Crystal, Space group, Case, Method, Remark, Result
GaAlS3, C2/m, -, DFT-r2SCAN, -, calculated smallest direct gap 1.251 eV
2H-SiGe, -, "Bi dopant on a Ge site, 1-in-18 replacement", DFT-r2SCAN, -, substitution energy E_sub 1.85 eV
ZnGePAs, R3m, "(11-20) slab, 3.9 Å thick film", DFT-PBEsol, -, surface energy σ 0.58 J/m2
TiNbGe4 (titanium niobium germanide), F222, -, PET-OMAD-S (machine-learned potential), -, G_VRH 94.51 GPa; modulus of elasticity (Hill average) 228.5 GPa; Hill-averaged Poisson ratio 0.209; isotropic aggregate V_P 5.811 km s⁻¹; isotropic aggregate V_S 3.525 km s⁻¹; Debye temperature from elastic constants 463.2 K
Mg3Zn2HgO6 (magnesium zinc mercury oxide), C2, -, PET-OMAD-S+D3(BJ) (machine-learned potential), -, volume per atom 12.4 Å3/atom
HfSe2 (hafnium selenide), -, "freestanding sheet, at an in-plane biaxial strain of +1%", DFT-HSE06, -, CBM depth below vacuum 4.77 eV
Si2CGe, P-4m2, "neutral Ge-on-Si antisite defect (next to 2 C), supercell of 32 atoms", DFT-PBEsol, -, maximum host-atom displacement Δr_max 0.086 Å
SnSiGe2, P6_3mc, "+0.8% biaxial strain in the (0001) plane, indexed on the ordered cell", PW91, -, "near-Fermi-level density of states (DOS, window half-width ≈ 0.4 eV) 0.067 states/eV per atom"
Ni8Al4BiSb3, Cm, -, DFT (LDA), -, formation enthalpy -0.33 eV per atom
SnSiO4, Pmn2_1, "(100) slab, 7.4 Å thick film", HSE06@PBE, -, IP 7.85 eV
Na3LiSb2Nb2O12, R3, -, MACE-MPA-0 (machine-learned potential), -, G_VRH 77.20 GPa; modulus of elasticity (Hill average) 192.5 GPa; elastic stiffness c11 242.7 GPa; elastic stiffness c12 63.25 GPa; elastic stiffness c13 77.95 GPa; elastic stiffness c33 216.0 GPa
Cr2VO4, Fd-3m, -, PW91, -, net magnetization 1.25 Bohr magnetons per atom
La2YLuO6 (lanthanum yttrium lutetium oxide), P3m1, "(11-20) slab, 7.6 Å thick film", MACE-MPA-0 (machine-learned potential), -, surface energy σ 1.00 J/m2
Mn2P2As3Cl3, P31m, -, DFT-PBEsol, doubtful: it includes the strain energy of another functional's geometry, formation enthalpy -0.26 eV per atom
TaWMoP3 (tantalum tungsten molybdenum phosphide), P3m1, "neutral Ta interstitial, supercell of 24 atoms", WC, -, "near-Fermi-level density of states (DOS, window half-width ≈ 0.4 eV) 0.453 states/eV per atom"
TiW3Al2C2, P3m1, "(11-20) surface, 7.5 Å film", DFT-PBEsol, -, vacuum work function 4.06 eV
MoNbAs2, P-3m1, "(10-10) surface, 11.5 Å film", r2SCAN+SOC, -, calculated band gap E_g 0.00 eV
Mg3F2Br4, I4/mmm, -, HSE06@PBE, -, calculated widest band gap in the vicinity of the Fermi level 4.528 eV; calculated HOMO-LUMO gap 4.528 eV
TiIn3O6 (titanium indium oxide), R3, -, PBE+rVV10L, doubtful: it includes the strain energy of another functional's geometry, formation energy referenced to the R-3c phases of In2O3 and Ti2O3 38.18 meV per atom
CdMgCl4 (cadmium magnesium chloride), C2/m, "freestanding sheet, 5 layers thick", PBE0, -, calculated smallest direct gap 6.127 eV
theta-CuGa2, P4/mmm, "(001) surface, 17.3 Å film", PW91, doubtful: it includes the strain energy of another functional's geometry, surface energy σ 0.79 J/m2
PbSnI6 (lead tin iodide), R3, "freestanding sheet, 2 layers thick", HSE06@PBE, -, calculated smallest direct gap 1.525 eV
Fe4CoPtNi2, P4/mmm, "Ga substituting for Ni (next to 8 Fe and 4 Pt), 1 in 8", DFT (LDA), doubtful: it includes the strain energy of another functional's geometry, substitution energy E_sub -0.63 eV
MgPd2PtN3F3, Pm, -, PET-MAD-S 1.6 (machine-learned potential), doubtful: the cell and its end members may not have kept one structure, formation energy referenced to the Pm phases of MgPt3N3F3 and MgPd3N3F3 -61.58 meV per atom
NiAs-type MgTe, P6_3/mmc, "(10-10) slab, 14.5 Å thick film", DFT (LDA), -, IP 6.07 eV
Ti2PbC MAX phase, -, "Hf dopant on a Ti site, 1-in-16 replacement", DFT-PBEsol, -, unit-cell edge length a 3.197 Å; c lattice constant 13.90 Å; average bond length at the dopant site (3 nearest neighbors) 2.216 Å; relative change in volume per atom 1.058 %
GaAl4PAs4, R3m, "Se dopant on an As site (site 2 of 4), 1-in-16 replacement", DFT-PBE, doubtful, substitution energy E_sub 0.41 eV
GeSb2SeTe3, R3m, -, rev-vdW-DF2, doubtful: the gap is so narrow that the bands may be inverted, m_e* 0.14 m_0
Y4S3O3, Pnc2, -, DFT (LDA), -, hole effective mass m_h* harmonically averaged over directions 1.329 m_0
ZrN (zirconium nitride), P6_3/mmc, -, revPBE, -, "near-Fermi-level density of states (DOS, window half-width ≈ 0.2 eV) 0.336 states/eV per atom; mean Fermi velocity ⟨v_F⟩ 5.766 10⁵ m/s"
MgZn2O3 (magnesium zinc oxide), R3, "Cu dopant on a Zn site (site 2 of 2), 1-in-8 replacement", MS2, doubtful: it includes the strain energy of another functional's geometry, substitution energy E_sub 2.30 eV
Mo, -, "(110) slab, 6.7 Å thick film", optB86b-vdW, -, "near-Fermi-level density of states (DOS, window half-width ≈ 0.2 eV) 1.013 states/eV per atom"